Simulation summary

When magnesium- and molybdenum-codoped wurtzite AlN, with 6.25% and 2.08% of cation sites occupied, respectively (fully relaxed, single Al44Mg3MoN48 SQS) is calculated with r²SCAN+rVV10, the effective coordination of Al atoms is 3.9, the mean bond length around Al is 1.889 angstrom, the effective coordination of Mg atoms is 3.9, the mean bond length around Mg is 2.030 angstrom, the effective coordination of Mo atoms is 4.0 and the mean bond length around Mo is 1.868 angstrom. When gallium at an interstitial site in rutile O2Sn (at the energy minimum of the migration path) is calculated with DFT-PBEsol (remark: not checked against measurements), the trace of the relaxation volume tensor for q = +3, EF at the VBM is 10.0 Å3 and the V_rel (q = +3, EF = CBM) is 35.8 Å3. When the dissociation of adsorbed RuF4 into adsorbed RuF3 and F on the C-covered, Al-terminated RuAl(100) surface (7.4 C nm⁻²) (lateral cell area: 1.07 nm²) is calculated with r²SCAN+rVV10//rev-vdW-DF2 (remark: the same calculation in rev-vdW-DF2 missed its lab check on clean surfaces' barriers; the surface itself rearranges; the layer rearranges into a lower form than its reference; the layer has a lower arrangement that the search missed; the search may have missed a lower arrangement of the layer; further bonds break past the saddle), the reverse activation barrier from the separately adsorbed products is 0.54 eV. We ran PBE0-D3(BJ) on r²SCAN+rVV10 geometries on the reaction Si-CH3 + H2 → Si-H + CH4 of one molecule with one Si-CH3 bond in OSG (SiCOH) with two methyl groups per three Si atoms (modeled as Si27C18O45H54) (representative scissile bond of 1.84 Å, attacked Si center bearing 3 O and 1 C, departing C bearing 3 H and 1 Si, angled 110°, 110° and 111° from that bond) (remark: not checked against measurements; the glass is a bond-switching model) and found that its pre-reactive complex energy relative to the separated reactants (free molecule and empty glass) is -0.14 eV. When TaCl5 adsorbed on a full inhibitor layer of aniline (bound by aniline → C6H6N* + ½ H2; 2.0 per nm²), less one molecule per cell, on bare W(110) (1.48 nm² cell, gas at 10 Pa) is calculated with transition-state theory on rev-vdW-DF2//r²SCAN+rVV10 (remark: not checked against measurements; with estimated vibrations), the log10 of the equilibrium fractional coverage by the intact molecule at 400 °C, ignoring reactions is 0.0. When perovskite-type SrTiO3 co-doped on the O sublattice with 1 N and 1 F per 4 formula units (stress-free P1 cell, most stable ordering found, pseudocubic frame with a ≤ b ≤ c) is calculated with DFT-PBEsol (remark: not checked against measurements; functionals give different space groups; omits the quantum motion that keeps real SrTiO3 non-polar; includes local shifts around the defects), the avg. Ti polar shift ∥ a is 0.044 angstrom, the average polar displacement of Ti along b is 0.000 angstrom and the polar displacement parallel to c averaged over titanium sites is 0.058 angstrom. We ran optB88-vdW//r²SCAN+rVV10 on the reaction Ru(chd)(CO)3 → Ru(chd)(CO)2* + CO (Ru(chd)(CO)3 = tricarbonyl(1,3-cyclohexadiene)ruthenium) at a full inhibitor layer of acetic acid (bound by AcOH + OH* → C2H3O2* + H2O; 0.7 per nm²) on amorphous SiO2 with a methylated surface, used as a model of SiOCH, having 2.8 Si-CH3 and 1.4 OH per square nanometer (slab cell with a surface area of 1.45 nm²) (remark: not checked against measurements; one patch of a glass that a learned potential made; the slab may have a lower form) and found that its ΔE_rxn (separated reactants → adsorbed products) is 0.44 eV and its ΔE_rxn (separated reactants → separated products) is 0.76 eV. We ran harmonic transition-state theory on r²SCAN+rVV10//rev-vdW-DF2 on the elementary step CH2NHC* → CH2NC* + H* on the Ni-terminated (100) surface of δ-Ni2Si (axes b < a < c) (remark: the same calculation in rev-vdW-DF2 missed its lab check on barriers) and found that its log10 k_fwd (s⁻¹) at 200 °C is 3.9, its log10 k_fwd (s⁻¹) at 300 °C is 5.6, its log10 k_fwd (s⁻¹) at 400 °C is 6.8 and its lg(k_rev/s⁻¹) at 300 °C, site-normalised, unit coverages is 1.2. When a substitutional fluorine impurity (F_O) in low-density (5.53 g cm⁻³) amorphous InGaZnO4 (O site coordinated by one Zn (1.82 Å), one Ga (1.90 Å) and two In (2.21, 2.49 Å) in the pristine host) is calculated with DFT-r2SCAN (remark: a learned potential made the glass; not checked against measurements; one site in one model; includes a lasting rearrangement of the glass), the trap depth Ec − Et (1+/1-) is -0.70 eV. When the solute element Ni at the (111)-oriented free surface of Rh (Fm-3m) (substitutional Ni in the Rh edge row of a close-packed step (type B, triangular microfacet), Ni–Ni spacing 8.0 Å along the step, unreconstructed vicinal (332) with 12.3 Å terraces) is calculated with DFT-PBEsol, the Ni site moment, m(Ni) is 0.0 μB. We ran RPBE ΔSCF on r²SCAN+rVV10 geometries on an Al atom (in C2H6Al; bonded to 2 C, and to 2 O of the surface) of reacted AlMe3 (split into C2H6Al (on O) and CH3 (on Mo)) on p(2×1)-O/Mo(110) (0.5 ML, threefold hollow) (adsorbed at an areal density of 0.89/nm²) (remark: its lab check passed, but had no case like this; its calibration, in a metal, may not carry over; other products may be lower) and found that its Al 2p3/2 core-level binding energy relative to EF (calibrated against one experimental peak) is 73.21 eV. When a Ga atom (bonded to 4 O at 1.82 to 1.86 Å; 6.9 Å into the amorphous In3GaZn2O8 from the interface) in a stack of amorphous HfO2 on an amorphous In3GaZn2O8 substrate is calculated with r²SCAN ΔSCF on HSE06 geometries (remark: atoms' shifts narrowly missed their lab check; one small model of the interface), the ΔBE(Ga 2p) vs. the amorphous In3GaZn2O8 interior mean is -0.14 eV. We ran scalar-relativistic r²SCAN on an isolated pair of neutral Co and Mo atoms (lowest electronic state found, the interaction energy over the bare nuclei's repulsion) (remark: not checked against measurements) and found that its interatomic screening function at 0.25 Å separation is 0.176, its interatomic screening function at 0.3 Å separation is 0.136, its interatomic screening function at 0.35 Å separation is 0.106, its interatomic screening function at 0.4 Å separation is 0.0844, its interatomic screening function at 0.45 Å separation is 0.0677 and its interatomic screening function at 0.5 Å separation is 0.0549. We ran DD-r²SCAN on iron at the aluminum position in alpha-Al2O3 (spin-polarized, total moment 2 μB at charge state +1 and 3 μB at charge state 0, not the lowest-energy structure but a metastable one at charge state 0) (remark: a lower electronic state was found; such values missed their lab check) and found that its PL FWHM (0 K, electron capture, initial charge +1) is 0.85 eV and its FWHM at 0 K of the luminescence from hole capture by a centre of charge 0 is 0.71 eV. We ran DFT-r2SCAN on L12 Ir3Ti (Pm-3m) and found that its a-axis length is 3.8514 angstrom. In the lab, it shows a = 3.85 Å (AuCu3 type). We ran HSE06 on r²SCAN geometries on a Ga atom (bonded to 4 O; 3.46 Å from the defect) at an O vacancy (charge 0; the missing O was bonded to 2 In and 1 Ga; nearest metals In at 1.5 Å, In at 1.8 Å, Ga at 1.9 Å, Ga at 3.5 Å and In at 3.6 Å) in amorphous In-Ga oxide (In:Ga = 2:1) (remark: such values missed their lab check; a learned potential made the glass) and found that its gallium-71 quadrupolar coupling C_Q is -12.5 MHz.